{"compound": "AbA/BcB/AbA/CaC/AbA-stacked 5-layer MoS₂", "system": "sites lettered from the bottom, anions in capitals", "method": "LDA", "remark": "not checked against measurements", "mean electrostatic potential at layer 2's atoms minus layer 1's (from the bottom) [mV]": -66.4, "mean electrostatic potential at layer 3's atoms minus layer 2's (from the bottom) [mV]": 79.8, "mean electrostatic potential at layer 4's atoms minus layer 3's (from the bottom) [mV]": 81.1, "mean electrostatic potential at layer 5's atoms minus layer 4's (from the bottom) [mV]": -95.0}
{"compound": "clean (001) surface of C54-TiSi₂", "system": "reaction Si(nPr)(OMe)3 → C6H15O3Si* + H* (by C-H scission; Si(nPr)(OMe)3 = trimethoxy(propyl)silane), 1.57 nm² cell", "method": "rev-vdW-DF2//r2SCAN+rVV10", "remark": "r2SCAN+rVV10 missed its lab check on barriers; the slab has a lower form", "transition-state energy (relative to the separated reactants) [eV]": -0.98}
{"compound": "gaseous ScCl3(NHMe2)", "system": "name: trichloro(dimethylamine)scandium", "method": "ωB97X-D3(BJ)", "Sc-Cl distance (center to ligand) [Å]": 2.304, "Sc-N distance [Å]": 2.226, "smallest Cl-Sc-Cl angle [degrees]": 117, "largest Cl-Sc-Cl angle [degrees]": 119, "smallest Cl-Sc-N angle [degrees]": 98, "largest Cl-Sc-N angle [degrees]": 99}
{"compound": "pair of neutral K and Ga atoms in vacuum", "system": "lowest electronic state found, positive if the Ga end is positive", "method": "scalar-relativistic r2SCAN", "dipole moment (1.8 Å apart) [D]": -6.88, "dipole moment (2 Å apart) [D]": -6.90, "dipole moment (2.2 Å apart) [D]": -7.06, "dipole moment (2.4 Å apart) [D]": -7.39, "dipole moment (2.6 Å apart) [D]": -7.87, "dipole moment (2.8 Å apart) [D]": -5.60}
{"compound": "single copper adatom on Ru(0001) whose surface layer is a quarter Ge", "method": "transition-state theory on RPBE with PBEsol's prefactor", "remark": "not checked against measurements; the added element's arrangement is assumed", "rate per path of hopping in the easiest direction (25 °C) [s⁻¹]": 7.3e+07, "rate per path of hopping in the easiest direction (100 °C) [s⁻¹]": 5.5e+08, "rate per path of hopping in the easiest direction (250 °C) [s⁻¹]": 5.5e+09, "rate per path of hopping in the easiest direction (400 °C) [s⁻¹]": 2e+10}
{"compound": "O vacancy in the vicinity of the a-Al₂O₃/a-ZrO₂ interface", "system": "5.4 Å into the amorphous ZrO2 from interface 1, at a site bonded to 3 Zr", "method": "HSE06", "remark": "one site in one model; the glass itself may hold the carrier; a lower structure may be missing; this method missed its lab check; includes rebonding", "mass-weighted displacement ΔQ between the charge states (+2/0) [amu^½ Å]": 6.6}
{"compound": "amorphous Si₃N₄ surface with 4.3 NH₂ nm⁻² and 4.3 NH nm⁻²", "system": "reaction [C7H5O2]* + Ru(EtCp)2 → EtCp* + [C7H5O2]Ru(EtCp) (Ru(EtCp)2 = bis(ethylcyclopentadienyl)ruthenium) at a full inhibitor layer of benzoic acid (bound by PhCOOH + NH2* → C7H5O2* + NH3; 4.3 per nm²), 1.16 nm² cell", "method": "HSE06-D3(BJ)//r2SCAN+rVV10", "remark": "not checked against measurements; from a constrained structure, not a true saddle; its edge-sharing tetrahedra may be unusually reactive; one patch of a glass that a learned potential made; the slab has a lower form", "transition-state energy (relative to the separated reactants) [eV]": 10.33, "activation barrier (from the adsorbed state) [eV]": 11.08}
{"compound": "adsorbate-free Mo (110) facet", "system": "C atom (in C6H6N; bonded to H and 2 C, and to 2 Mo of the surface; one of 2 alike) of the adsorbed product of the step aniline → NHPh* + H* (aniline dissociates at a bond to H), coverage 0.89 per nm²", "method": "PBEsol ΔSCF on r2SCAN+rVV10 geometries", "remark": "not checked against measurements; the product may have lower forms", "core-level C 1s binding-energy shift (relative to C bonded to H and 2 C in gaseous aniline, 1.39 and 1.40 Å from its heavy neighbours, after adding the adsorbate-free surface's work function) [eV]": -0.53}
{"compound": "gas-phase electron-impact dissociative ionization GeF₂Br + e⁻ → Br⁺ + GeF₂ + 2e⁻", "method": "ωB97M-V//ωB97X-D3(BJ)", "remark": "not checked against measurements", "thermochemical threshold energy at 0 K [eV]": 12.65}
{"compound": "gaseous GeOI", "system": "name: iodooxogermanium", "method": "binary-encounter-Bethe (BEB) theory on Hartree-Fock orbitals with an ωB97M-V threshold", "remark": "not checked against measurements; its ionization threshold is unsure", "electron-impact ionization rate coefficient (Maxwellian electrons, kT = 2 eV) [m³/s]": 3.9e-16, "electron-impact ionization rate coefficient (Maxwellian electrons, kT = 3 eV) [m³/s]": 3e-15, "electron-impact ionization rate coefficient (Maxwellian electrons, kT = 5 eV) [m³/s]": 1.7e-14, "electron-impact ionization rate coefficient (Maxwellian electrons, kT = 10 eV) [m³/s]": 7.8e-14}
{"compound": "the reaction Ti(N(CH3)2)N* + H* → TiN* + HN(CH3)2* on N/Ti-terminated TiN(100)", "method": "harmonic transition-state theory on optB88-vdW//rev-vdW-DF2", "remark": "the same calculation in rev-vdW-DF2 missed its lab check on barriers; the saddle is only one stage's, and another may be higher; DFT didn't follow the whole path", "log10 of the forward rate constant in s⁻¹ (200 °C, per site at unit coverages)": -0.8, "log10 of the forward rate constant in s⁻¹ (300 °C, per site at unit coverages)": 1.6, "log10 of the forward rate constant in s⁻¹ (400 °C, per site at unit coverages)": 3.4, "log10 of the backward rate constant in s⁻¹ (300 °C, per site at unit coverages)": 9.0}
{"compound": "wurtzite Al0.67Sc0.33N with Gd on 12.5% of the cation sites", "system": "stress-free, one quasi-random Al26Sc16Gd6N48 cell, lowest unconstrained path found for polarization reversal in 48 formula units", "method": "LDA", "remark": "not checked against measurements", "switching barrier [meV per formula unit]": 46.1}